According to ωB97M(2) with measured sublimation enthalpies, the reaction Rh(EtCp)(chd)(g) + 69/4 O2(g) → Rh(s) + 13 CO2(g) + 17/2 H2O(g) (chd: 1,3-cyclohexadiene) (remark: the same calculation in ωB97M-V missed its lab check) has a change in enthalpy on reaction, ΔH, at 298 K of -74.55 eV.